[DFT-r2SCAN] H at an O vacancy site in amorphous Ga Zn oxide with Ga and Zn in the atomic ratio 1:1, q = +1, d(H–Ga) = 1.61 Å, d(H–Zn) = 1.67 Å, d_min(H···O) = 2.42 Å (remark: a learned potential made the glass; this method's wavenumbers just missed their lab check): highest harmonic vibrational frequency of H = 1881 cm⁻¹, Bader atomic charge of H = -0.44 e
[r2SCAN-D4//ωB97X-D3(BJ)] the gas-phase dissociation MgH(OMe) → Mg(OMe) + H (remark: not checked against measurements): bond dissociation energy at 0 K = 2.83 eV
[r2SCAN+rVV10] tetragonal (P42/nmc) HfO2 with La on 12.5% of the cation sites and W on 6.25% of the cation sites, stress-free, one quasi-random Hf26La4W2O64 cell (remark: this method missed its lab check; the tetragonal cell is distorted, and is tetragonal only on average): one third of the trace of the static dielectric tensor at fixed strain = 34.4, smallest principal component of the clamped static dielectric tensor = 23.3, intermediate principal component of the static permittivity tensor (clamped) = 34.6, maximum principal static dielectric constant, strain-clamped = 45.3
[transition-state theory on optB88-vdW//r2SCAN+rVV10 (no better than guessing on published processes)] clean Mo(110) vs. a-Si₃N₄ bearing 4.3 NH₂/nm² and 4.3 NH/nm², initial uptake of bis(ethylbenzene)molybdenum after the inhibitor pyridine (100 Pa; a full layer wherever it stays), 10 Pa precursor partial pressure (remark: r2SCAN+rVV10 missed its lab check on sticking probabilities; first steps on ideal surfaces, not a film's selectivity; one patch of a glass that a learned potential made; the slab has a lower form; this approach missed its lab check on selectivity; uptake on Mo(110) may be too high; uptake on Si3N4 is rough): orders of magnitude by which uptake on Mo(110) is faster than on Si₃N₄ at 150 °C = -1.9, orders of magnitude by which uptake on Mo(110) is faster than on Si₃N₄ at 250 °C = -1.4, orders of magnitude by which uptake on Mo(110) is faster than on Si₃N₄ at 350 °C = -1.0
[transition-state theory on PBEsol with r2SCAN+rVV10's prefactor] a single Ru adatom on one layer of pseudomorphic Ag on Mo(110) (remark: not checked against measurements; the clean slab's structure differs between functionals; the added element's arrangement is assumed): jump rate per path along the easiest diffusion direction at 25 °C = 1e+06 s⁻¹, jump rate per path along the easiest diffusion direction at 100 °C = 1.9e+07 s⁻¹, jump rate per path along the easiest diffusion direction at 250 °C = 5.5e+08 s⁻¹, jump rate per path along the easiest diffusion direction at 400 °C = 3.5e+09 s⁻¹
[DFT-HSE06] interstitial O in amorphous InGaZnO4, at a site where it rests at charge 0 as a peroxide ion, with O bonded to Ga at 1.84 Å, In at 2.18 Å, and O bonded to Zn at 1.98 Å, Zn at 2.02 Å (remark: a learned potential made the glass; not checked against measurements, and a related check on crystals missed; a single hole may be bound too weakly; one site in one model): effective electron–electron correlation energy U = -0.69 eV
[PBEsol on rescaled r2SCAN geometries] cubic NiAl (nickel monoaluminide) (Pm3̄m), suspended (100)-oriented film, 0.43 nm in thickness,, 3 atomic planes thick, aluminum outermost on each side: N(EF) = 0.581 states/(eV atom)
[r2SCAN-D4/SMD//B3LYP-D4 with 12 explicit outer waters] dissociation of C₇H₆O₂ into H⁺ and C₇H₅O₂⁻ in aqueous solution, ligand, in any protonation state: benzoate (remark: the method's mean absolute error on like measurements is 2.0 log units): pKa (25 °C) = 2.5
[r2SCAN+rVV10//rev-vdW-DF2] SiH₂CH₃* → CH₃* + SiH₂* on Si-terminated PtSi(011) (b < a < c) (remark: not checked against measurements): reaction energy with each species adsorbed separately = -0.45 eV
[ωB97X-D3(BJ)] gaseous Cu(OMe)⁻, doublet, anion of: methoxocopper: Hirshfeld partial charge on copper = -0.37 e, Hirshfeld (stockholder) charge of coordinated methoxide = -0.63 e, Hirshfeld spin population ρ_spin(Cu) = 0.93, sum of Hirshfeld atomic spin populations over the methoxo ligand = 0.07
[DFT-HSE06] near-interface Si vacancy in a pseudomorphic Si₀.₇₅Ge₀.₂₅/Si(001) heterostructure, 7.6 Å deep in Si₀.₇₅Ge₀.₂₅ from interface 1, site coordinated by 1 Ge and 3 Si (remark: one site in one model; this method missed its lab check): one third of the trace of the 29Si hyperfine tensor A, atom with the most spin, charge state +1 = -254.6 MHz
[ωB97X-D3(BJ)] the transition state of the gas-phase silylation Rh(C2H4)2(acac) + SiH4 → Rh(C2H4)2(SiH3) + Hacac, singlet path, step 1 of 2; Hacac: acetylacetone (enol), acac: acetylacetonate: magnitude of ν_imag = 56 cm⁻¹, length of the additional Rh-H bond between the two reactants = 1.76 angstrom, Mayer bond order for the additional inter-reactant Rh-H bond = 0.35, Hirshfeld group charge Q of the atoms originating from the first reactant = 0.08 e